First-principles data

At the HSE06 level, α-Sr3(PO4)2 (space group R-3m) shows a formation energy of -3.01 eV per atom. In experiments on it, the formation enthalpy is -985.4 kcal/mol (298 K).
At the HSE06 level, Heusler Ru₂VSi shows a local spin moment on V of 1.05 μB.
According to B3LYP, SrGa2S4 (space group Fddd) has an electronic dielectric constant of 4.58.
At the r²SCAN+rVV10 level, skutterudite iridium triarsenide shows an elastic stiffness c33 of 291 GPa, an elastic stiffness c44 of 92.5 GPa and an elastic stiffness c66 of 92.5 GPa.